{"formula": "Mg15AlTe8Se8", "sg": "#8", "case": "(100) facet", "xc": "r²SCAN", "surface energy per unit area [J m⁻²]": 0.4}
{"formula": "CaLaInSnO6", "sg": "#7", "case": "(010) facet", "xc": "r²SCAN", "surface energy per unit area [J m⁻²]": 1.3}
{"formula": "FeZr6Br12", "sg": "#148", "case": "(10-10) facet", "xc": "r2SCAN+rVV10", "surface energy per unit area [J m⁻²]": 0.3}
{"formula": "CaPtGa2", "sg": "Cmcm", "case": "(010) surface", "xc": "r²SCAN", "surface energy per unit area [J m⁻²]": 0.9}
{"formula": "CuHg2GaS4", "sg": "#121", "case": "(101) facet", "xc": "r²SCAN", "surface energy per unit area [J m⁻²]": 0.3}
{"formula": "MnCo2As", "sg": "Fm-3m", "case": "(110) surface", "xc": "r²SCAN", "surface energy per unit area [J m⁻²]": 1.6}
{"formula": "ordered Mg0.5Cd0.5Se", "sg": "#115", "case": "(001) facet", "xc": "r2SCAN+rVV10", "surface energy per unit area [J m⁻²]": 0.6}
{"formula": "Sr6Ru5O18", "sg": "#143", "case": "(0001) facet", "xc": "r²SCAN", "surface energy per unit area [J m⁻²]": 0.6}
{"formula": "Nd8O9Se3", "sg": "#11", "case": "(001) facet", "xc": "r²SCAN", "surface energy per unit area [J m⁻²]": 1.0}
{"formula": "CaCuGe2O6", "sg": "#15", "case": "(11-1) facet", "xc": "r2SCAN+U+rVV10", "surface energy per unit area [J m⁻²]": 1.1}
{"formula": "Y4Hf5N10", "sg": "P2/m", "case": "(211) surface", "xc": "DFT-LDA", "surface energy per unit area [J m⁻²]": 1.4}
{"formula": "Mn2Ti2F15", "sg": "P21", "case": "(20-1) surface", "xc": "r2SCAN+U+rVV10", "remark": "perhaps lowered by a distortion", "surface energy per unit area [J m⁻²]": 0.3}
{"formula": "Y2AgGaO5", "sg": "#157", "case": "(11-20) facet", "xc": "r²SCAN", "remark": "may be polar", "surface energy per unit area [J m⁻²]": 1.1}
{"formula": "BeRh2O4", "sg": "#62", "case": "(203) facet", "xc": "r²SCAN", "surface energy per unit area [J m⁻²]": 1.6}
{"formula": "Cs4ZnSe4", "sg": "P21/m", "case": "(102) surface", "xc": "r2SCAN+rVV10", "surface energy per unit area [J m⁻²]": 0.2}
{"formula": "Ru7Nb9O32", "sg": "#42", "case": "(110) facet", "xc": "r²SCAN", "surface energy per unit area [J m⁻²]": 1.3}
{"formula": "Sc3WRu4", "sg": "#229", "case": "(211) facet", "xc": "r²SCAN", "surface energy per unit area [J m⁻²]": 2.5}
{"formula": "Tl4SiCS6", "sg": "P-1", "case": "(100) surface", "xc": "r2SCAN+rVV10", "surface energy per unit area [J m⁻²]": 0.2}
{"formula": "RbSc21Se30", "sg": "C2/m", "case": "(001) surface", "xc": "r²SCAN", "surface energy per unit area [J m⁻²]": 0.1}
{"formula": "LaIrO3", "sg": "Pnma", "case": "(120) surface", "xc": "r²SCAN", "surface energy per unit area [J m⁻²]": 1.4}
{"formula": "BaCo2P4", "sg": "I4/mmm", "case": "(100) surface", "xc": "r²SCAN", "surface energy per unit area [J m⁻²]": 0.8}
{"formula": "Mg2Nb11Ga39O4", "sg": "Cmmm", "case": "(100) surface", "xc": "r²SCAN", "surface energy per unit area [J m⁻²]": 0.3}
{"formula": "RhCuAl2", "sg": "#225", "case": "(111) facet", "xc": "r2SCAN+rVV10", "surface energy per unit area [J m⁻²]": 1.8}
{"formula": "Cs6TlPb5Br18", "sg": "#2", "case": "(001) facet", "xc": "r2SCAN+rVV10", "surface energy per unit area [J m⁻²]": 0.3}